Computed values

amorphous Al<sub>2</sub>O<sub>3</sub> with a surface fluorine density of 7.2 nm⁻², Mg atom (bonded to 6 C, and to 2 F of the surface) of intact adsorbed MgCp2, coverage 0.90 per nm² | r2SCAN+rVV10 (remark: one small patch, and a learned potential made the glass; the surface is metastable, as it has a lower form; partly dissociated, with a bond stretched by over 18%; a bond of the surface opens) | length of the shortest magnesium–carbon bond: 2.32 Å | d<sub>max</sub>(Mg–C): 2.42 Å | closest Mg–F contact distance to the surface: 1.96 Å | longest adsorbate–surface Mg–F bond: 1.97 Å | height relative to the topmost heavy atom of the surface before adsorption: 0.8 Å
C-type Y<sub>2</sub>O<sub>3</sub>, Ni<sub>Y</sub> defect, charge +1, on the Y site with 6 O at 2.28 Å | r2SCAN (remark: such values missed their lab check, which had only other elements) | initial-state Y 3d core-level shift (CLS) in binding energy vs. pristine bulk, mean over 6 atoms 3.4 Å from the defect centre: 0.34 eV | initial-state Y 3d core-level shift (CLS) in binding energy vs. pristine bulk, mean over 4 atoms 4.0 Å from the defect centre: 0.35 eV
cubic RuTi intermetallic [No. 221], potassium diffusion via vacancies, on Ti's site, paired with a vacancy of Ti | PBEsol on r2SCAN geometries (remark: the same calculation in r2SCAN missed its lab check; may not be converged with the cell's size; an upper bound) | extrinsic diffusion activation energy (fixed vacancy concentration): 2.69 eV
m-HfO<sub>2</sub>, (La<sub>Hf</sub>–Cu<sub>i</sub>) defect complex, net spin 1 μB at charge +1 and 0 μB at charge 0 | r2SCAN + one-dimensional multiphonon theory with HSE06 coupling (remark: one vibration describes it poorly; the host also self-traps holes; from an extrapolated curve; depends on where the coupling is taken; such values missed their lab check badly, and real capture can be far faster) | σ<sub>p</sub> (direct multiphonon, 300 K, q = 0): 4.3e-16 cm²
β-Ga2O3 [C2/m], C on O's site next to Cl on O's site, charge 0, spin 1/2, on the O site with 3 Ga at a mean 1.91 Å and the O site with 4 Ga at a mean 2.01 Å, about Cs symmetry, nucleus: O with 4 Ga at 1.86 to 2.14 Å, 2.79 Å from the atom with the most spin, mean of 2 alike | PBEsol on HSE06 geometries (remark: this charge is never the stable one) | ¹⁷O Fermi contact term: -13.5 MHz | ¹⁷O anisotropic HFCC A<sub>aniso</sub> (A∥ = A<sub>iso</sub> + 2A_aniso): -6.16 MHz | oxygen-17 quadrupole coupling constant (QCC): -2.88 MHz | spin density integrated over the atom's Voronoi cell: 0.036 electrons
GaN:Be,Hf (4.17 and 4.17 cat%, respectively), layered hexagonal structure with the layers fixed flat, stress-free, one quasi-random Ga44Be2Hf2N48 cell | r2SCAN+rVV10 | volume per cation: 22.26 Å3 | c/a lattice parameter ratio: 1.433
the reaction HfF4* + SiCl3* → HfF3* + SiCl3F* on Si-terminated HfSi(210) (axes b < c < a) | RPBE//rev-vdW-DF2 (remark: further bonds break past the saddle; the top lies below the separated reactants or products) | reaction barrier referenced to the separately adsorbed reactants: 1.58 eV
Sn_4 on bare Ge(100)-p(2×2) featuring buckled surface dimers, no passivation, lowest form found, unreacted with the surface | rev-vdW-DF2 (remark: the same calculation in r2SCAN+rVV10 missed its lab check; the program warned about an electronic state; the flat form isn't level) | E<sub>b</sub> = (E<sub>slab</sub> + n E<sub>atom</sub> − E<sub>cluster</sub>/slab)/n: 3.42 eV
non-crystalline In-Ga oxide of metal composition In:Ga = 3:1, O atom (bonded to 3 In and 1 Ga; 3.91 Å from the defect) at interstitial H (charge -1; as H on metal; nearest metals In at 1.9 Å, In at 1.9 Å, In at 2.4 Å, In at 3.1 Å and In at 3.2 Å) | r2SCAN (remark: not checked against measurements; a learned potential made the glass; usually not the lowest form at this charge; without the cell's charged background, about 0.2 eV higher per unit of positive charge; with the core hole its sign may differ) | initial-state ΔBE(O 1s) vs. the O mean in the defect-free film: 0.26 eV | change in the atom's initial-state O 1s binding energy on introducing the defect: -0.10 eV
low-density amorphous form of SiO<sub>2</sub>, reaction Si-O + H2 → Si-H + H-O of one molecule with one Si-O bond, at one 1.63 Å bond picked for a low transition state, with the attacked Si bonded to 4 O, and the leaving O to 2 Si at an angle of 125° to the bond, in the product | r2SCAN+rVV10 (remark: the glass is a bond-switching model) | net charge on the attacked Si by Bader partitioning: 3.12 e | Bader charge of the leaving oxygen: -1.45 e | AIM charge on the attacking hydrogen atom from the reactant molecule: -0.65 e | net atomic charge of the transferred H from Bader analysis: 0.65 e
NH<sub>2</sub>NH adsorbed on Rh(111) precovered with hexafluoroacetylacetonate at 1.3 per nm², 1.57 nm² cell, hfac: hexafluoroacetylacetonate | rev-vdW-DF2 (remark: this method missed its lab check on clean surfaces; the clean surface's cell may differ in width) | E<sub>ads</sub> − E<sub>ads</sub>(clean surface), positive if weaker: -0.33 eV
β-Si<sub>3</sub>N<sub>4</sub>(0001) terminated with 6.0 OH nm⁻² and 6.0 NH nm⁻², ordered monolayer of the silanetriol C6H3F5O3Si (O-H* + R-Si(OH)3 → O-Si(OH)2R* + H2O, R = pentafluorophenyl), 4 molecules per nm², 2 per cell | BEEF-vdW on rev-vdW-DF2 geometries (remark: not checked against measurements; the silanes aren't cross-linked; the uncoated surface has a lower, rebuilt form) | average reaction energy per adsorbate (uncoated surface and gas as reference, negative = favourable): -0.34 eV
non-crystalline Ga-Zn oxide of metal composition Ga:Zn = 1:2, Zn atom (bonded to 5 O; 3.29 Å from the defect) at an O vacancy holding one H (charge +1; as H on metal; the missing O was bonded to 1 Ga and 2 Zn; nearest metals Ga at 1.7 Å, Zn at 1.9 Å, Zn at 3.3 Å, Zn at 3.3 Å and Ga at 3.3 Å) | r2SCAN (remark: such values missed their lab check; a learned potential made the glass) | electric quadrupole interaction constant C_Q(⁶⁷Zn): -18.1 MHz | η (EFG): 0.58
O<sub>3</sub> on fluorinated rutile GeO<sub>2</sub>(110) (5.6 terminal F and 5.6 bridging F per nm²), coverage 0.93 per nm², intact | r2SCAN+rVV10 | nearest nonbonded approach of adsorbate O to surface F: 2.83 Å | maximum change in O–O bond length upon adsorption: 0.000 Å
aluminum nitride (AlN), (B<sub>Al</sub>–N<sub>i</sub>) defect complex, charge +2, Cs symmetry, local vibrational mode: the highest of 5, shared by the defect's N and B | r2SCAN | harmonic frequency ω: 1342 cm^-1 | mode wavenumber in the harmonic approximation (defect B as B-10 rather than B-11): 1367 cm^-1 | harmonic LVM frequency (defect nitrogen as ¹⁵N instead of ¹⁴N): 1317 cm^-1
TiSi2 [Cmcm], dissolved Re, rich limits set by the pure elements or spontaneous vacancies, ignoring other compounds | RPBE on r2SCAN geometries (remark: the same calculation in r2SCAN missed its lab check; this route is in doubt) | Q (V_Ti mechanism, equilibrium, Ti-rich, from the most stable site): 8.11 eV | equilibrium E<sub>a</sub> for Ti-vacancy-assisted diffusion from the ground-state site, Si-rich: 5.15 eV